DFT results

| formula | symmetry | system | theory | result |
|---|---|---|---|---|
| MoO3 | Pna21 | N on O's site, site 4a at 0.25 0.27 0.04 | r²SCAN with HSE06 band edges | (3+/2+) thermodynamic transition level above the valence band edge 1.61 eV; (3+/2+) thermodynamic transition level below the conduction band edge 1.47 eV |
| ordered ZnTe$_{0.5}$Se$_{0.5}$ | No. 160 | Te$_{Zn}$ defect, 3a (0, 0, 0) | r²SCAN+rVV10 with HSE06 band edges | number of unpaired electrons in the +2 charge state 0.00; number of unpaired electrons in the +1 charge state 1; number of unpaired electrons in the 0 charge state 0.00; number of unpaired electrons in the -1 charge state 1; number of unpaired electrons in the -2 charge state 0.00 |
| beta-gallium sesquioxide | - | C$_{O}$–N$_{O}$ complex | PBE0 | metastable (3+/2+) thermodynamic transition level above the valence band edge 2.79 eV; metastable (2+/+) thermodynamic transition level above the valence band edge 2.80 eV |
| Ca6Au5 | Immm | neutral Ca vacancy, site 4g at 0 0.25 0, Ca-rich | r²SCAN | ΔE$_{f}$ without atomic relaxation 1.92 eV |
| MgO (magnesium monoxide) | - | Ga$_{Mg}$–Sc$_{Mg}$ complex | HSE | pair binding energy (energy cost of separating the pair) for p-type limit, E$_{F}$ = E$_{v}$ -0.48 eV; pair binding energy (energy cost of separating the pair) for E$_{F}$ = E$_{v}$ + E$_{g}$/2 -0.48 eV; pair binding energy (energy cost of separating the pair) for n-type limit, E$_{F}$ = E$_{c}$ 0.46 eV; pair binding energy (energy cost of separating the pair) for neutral pair from neutral constituents 1.44 eV |
| GaP (gallium monophosphide) | - | Si$_{Ga}$–H$_{i}$ complex | HSE | pair binding energy (energy cost of separating the pair) for p-type limit, E$_{F}$ = E$_{v}$ -0.31 eV; pair binding energy (energy cost of separating the pair) for E$_{F}$ = E$_{v}$ + E$_{g}$/2 0.76 eV; pair binding energy (energy cost of separating the pair) for n-type limit, E$_{F}$ = E$_{c}$ 1.11 eV; pair binding energy (energy cost of separating the pair) for neutral pair from neutral constituents 2.39 eV |
| Sr2Cu2ZrS5 | C2/m | (010) surface, ending in Sr2Cu2ZrS5 over Sr2Cu2ZrS5, from the bulk band edges | r²SCAN | ionization energy 4.2 eV |
| Cs2H2SiP4O14 | P-1 | (001) surface, ending in Cs over O and O | r²SCAN | direction-averaged surface stress (tensile positive) -0.1 N/m |
| Y$_{2}$CoF$_{8}$(11$\bar{1}$) | No. 12 | terminated by F over YF, F and F | r²SCAN+U | lowest empty surface level below the bottom of the conduction band 0.19 eV; direction-averaged surface stress (tensile positive) -0.4 N/m |
| MgMnRh4Ga2 | P4/mmm | (100) surface, ending in MnRh2Ga over MgRh2Ga | r²SCAN | work function φ 4.6 eV |
| MnPt$_{3}$Te$_{8}$ | No. 166 | - | r²SCAN+rVV10 | exfoliation energy 22.8 meV/Å²; E$_{exf}$ 103 meV atom⁻¹; E$_{exf}$ (lower-energy stacking) 26.9 meV/Å²; Φ$_{monolayer}$ 4.76 eV |
| La$_{3}$BeAlS$_{7}$ | No. 173 | La$_{Al}$ defect | HSE | (0/2−) thermodynamic transition level above the valence band edge 2.67 eV; (0/2−) thermodynamic transition level below the conduction band edge 0.33 eV |